compound & symmetry & functional & remark & mean electron mass [electron masses] \\
\hline
Mg3BeN2O & P4/mmm & DFT (LDA) & - & 0.26 \\
Ga$_{2}$AlP$_{2}$As & Cm & DFT-PBEsol & doubtful & 0.38 \\
Li$_{2}$YLuSeS$_{3}$ & Pm & DFT-PBEsol & doubtful & 0.42 \\
LuInP$_{2}$O$_{8}$ & I$\bar{4}$m2 & vdW-DF & - & 0.49 \\